RPBE//rev-vdW-DF2 predicts that the reaction of adsorbed hfac with adsorbed HCOOH to give adsorbed Hhfac and adsorbed HCOO on Ru(0001) (Hhfac: hexafluoroacetylacetone (enol), hfac: hexafluoroacetylacetonate) (remark: not checked against measurements) has a reaction energy for separately adsorbed reactants and products of -0.49 eV.